According to DD-PBE0 on HSE06 geometries, Cr substituting for Ga in cubic GaAs (charge 0, spin 3/2, about C3v symmetry, nucleus: As with 4 Ga at 2.45 Å, 6.14 Å from the atom with the most spin, mean of 3 alike) (remark: the isotropic part lacks core polarization) has an A_iso(⁷⁵As) of 9.64 MHz and a ⁷⁵As anisotropic HFCC (A∥ − A_iso)/2 of 0.34 MHz.